formula, symmetry, case, functional, result
BaMn2Ge2, I4/mmm, -, r2SCAN meta-GGA, energy release (−ΔE) on reactive uptake of N2 2.07 eV per molecule; N2 uptake by weight in the first reaction step 4.8 %
ErPtSb, F-43m, "species: N2, one step: N2", r2SCAN meta-GGA, energy release (−ΔE) on reactive uptake of N2 2.09 eV per molecule; N2 uptake by weight in the first reaction step 2.4 %
GdAuSn, P63mc, -, r2SCAN meta-GGA, energy release (−ΔE) on reactive uptake of N2 2.17 eV per molecule; N2 uptake by weight in the first reaction step 3.0 %
LaPtSb, P63mc, -, r2SCAN meta-GGA, energy release (−ΔE) on reactive uptake of N2 0.63 eV per molecule; N2 uptake by weight in the first reaction step 3.1 %
GdSb, Fm-3m, -, r2SCAN meta-GGA, energy release (−ΔE) on reactive uptake of N2 1.71 eV per molecule; N2 uptake by weight in the first reaction step 5.0 %
NdIn2Bi, P4/mmm, -, r2SCAN+rVV10, energy release (−ΔE) on reactive uptake of N2 1.92 eV per molecule
ErAuSb, F-43m, -, r2SCAN+rVV10, energy release (−ΔE) on reactive uptake of N2 3.72 eV per molecule
GdIr2Ge2, P4/nmm, -, r2SCAN meta-GGA, energy release (−ΔE) on reactive uptake of N2 1.59 eV per molecule; N2 uptake by weight in the first reaction step 1.7 %
NdInSb2, Cmcm, -, r2SCAN+rVV10, energy release (−ΔE) on reactive uptake of N2 0.90 eV per molecule
LaPdSb, P63/mmc, -, r2SCAN meta-GGA, energy release (−ΔE) on reactive uptake of N2 0.39 eV per molecule; N2 uptake by weight in the first reaction step 1.2 %